Computed values

Task: estimate the DD-r2SCAN result for an As atom occupying a Si lattice site paired with a Cl atom occupying a C lattice site in 4H-CSi in P6<sub>3</sub>mc, hexagonal (lowest-energy configuration for each charge state) (remark: not checked against measurements).
Answer: Ω<sub>rel</sub> for q = +2 with E<sub>F</sub> at the valence-band maximum 14.8 Å³, relaxation volume of the defect with charge +2, electron chemical potential at the CBM 15.7 Å³, strain derivative of the defect formation energy, dE_f/dε, for biaxial tension in the (001) plane, q = +2, E<sub>F</sub> at the VBM -473 meV/%, strain derivative of the defect formation energy for uniaxial stress along [100] (tensile strain positive), charge state +2, E<sub>F</sub> at the VBM, minimum over defect orientations -199 meV/% and formation energy change per unit tensile strain under [100] uniaxial stress, highest value over orientations, q = +2, E<sub>F</sub> at the valence band maximum -168 meV/%

Task: estimate the DD-r2SCAN result for a Cu atom occupying a Ga lattice site paired with a Sn atom occupying a Ga lattice site in ZB AsGa (lowest-energy configuration for each charge state).
Answer: Ω<sub>rel</sub> for q = -1 with E<sub>F</sub> at the valence-band maximum 6.1 Å³, relaxation volume of the defect with charge -1, electron chemical potential at the CBM -12.1 Å³, (dE_f/dε_∥)_min over orientations, (001) biaxial strain, tension positive, q = -1, E<sub>F</sub> = E<sub>VBM</sub> -34 meV/%, biaxial strain coefficient of the defect formation energy ((001) plane, tensile positive), highest value over all orientations, charge state -1, Fermi energy at the valence-band edge -31 meV/%, strain derivative of the defect formation energy for uniaxial stress along [110] (tensile strain positive), charge state -1, E<sub>F</sub> at the VBM, minimum over defect orientations -18 meV/% and formation energy change per unit tensile strain under [110] uniaxial stress, highest value over orientations, q = -1, E<sub>F</sub> at the valence band maximum -15 meV/%

Q: What does DFT (r2SCAN) give for a Si atom occupying a Zn lattice site paired with a vacant Zn site in cubic SZn (at the energy minimum of the migration path) (remark: not checked against measurements)?
A: The Ω<sub>rel</sub> at q = 0 is -8.7 Å³.

Q: What does DD-r2SCAN give for Ge on Al's site next to Zr on Al's site in α-Al2O3 in R-3c (in its lowest form at each charge) (remark: not checked against measurements)?
A: The Ω<sub>rel</sub> for q = -2 with E<sub>F</sub> at the valence-band maximum is 28.2 Å³, the relaxation volume of the defect with charge -2, electron chemical potential at the CBM is 12.1 Å³, the strain derivative of the defect formation energy, dE_f/dε, for biaxial tension in the (001) plane, q = -2, E<sub>F</sub> at the VBM is -1234 meV/% and the dE^f/dε under [100] uniaxial tension, charge state -2, E<sub>F</sub> = E<sub>V</sub> is -435 meV/%.